With r2SCAN, we obtain for YIr2Ga2 in I4/mmm a plasma frequency of 5.40 eV, a rms Fermi velocity of 5.66 ×10⁵ m/s, a resistivity times mean free path of 10.1 ×10⁻¹⁶ Ω m², a lowest plasma frequency of 4.99 eV, a highest plasma frequency of 5.59 eV and a resistivity times mean free path along best axis of 9.51 ×10⁻¹⁶ Ω m².